HCOOH* → COOH* + H* step on the (0001) facet of Ru precovered with 0.6 p-cymene per nm², 1.59 nm² cell, cymene: p-cymene | harmonic transition-state theory on rev-vdW-DF2 (remark: this method missed its lab check on clean surfaces' barriers) | 200 °C forward rate constant, log10(k/s⁻¹): 10.7 | 300 °C forward rate constant, log10(k/s⁻¹): 11.0 | 400 °C forward rate constant, log10(k/s⁻¹): 11.2 | log10 of the reverse rate constant in s⁻¹ at 300 °C, per site at unit coverages: 3.1
(CH3)3CNH2(ads) → CH3C(CH2)(CH3)NH2(ads) + H(ads) on Me-amd-precovered (2.5 nm⁻²) Ir(111), 1.61 nm² cell, Me-amd: N,N'-dimethylacetamidinate | harmonic transition-state theory on rev-vdW-DF2 (remark: this method missed its lab check on clean surfaces' barriers; may be too fast, as any rise to the separated fragments isn't counted) | 200 °C forward rate constant, log10(k/s⁻¹): 5.6 | 300 °C forward rate constant, log10(k/s⁻¹): 6.8 | 400 °C forward rate constant, log10(k/s⁻¹): 7.7
SiHF2* → SiF2* + H* on Rh(100) | harmonic transition-state theory on RPBE//rev-vdW-DF2 (remark: no saddle was found on the path) | 200 °C forward rate constant, log10(k/s⁻¹): 13.0 | 300 °C forward rate constant, log10(k/s⁻¹): 13.0 | 400 °C forward rate constant, log10(k/s⁻¹): 13.1 | log10 of the reverse rate constant in s⁻¹ at 300 °C, per site at unit coverages: 4.3